* rhombohedral Ni6Fe3Si3O16 in R3m: HSE band gap by HSE06 1.27 eV
* tetragonal KLa(CO3)2 in P-421m: r²SCAN density 3.03 g/cm³, cohesive energy 5.93 eV/atom
* orthorhombic Cs3PdBi in Cmcm: r2SCAN+rVV10 density 5.24 g/cm³, energy above competing phases 118 meV/atom, cohesive energy 2.18 eV/atom
* Sc5NiTl3 in P63/mcm: r²SCAN volume 22 Å³/atom
* triclinic ordered In0.5Al0.5P in P1: r2SCANh formation energy -0.6 eV/atom
* cubic NaAgTe in F-43m: HSEsol formation energy -0.6 eV/atom
* tetragonal YNbF8 in P42/mmc: GGA-PBE magnetic moment 0.0 μB/atom
* monoclinic Na3LiPt2S6 in C2/m: GGA-PBE volume 19 Å³/atom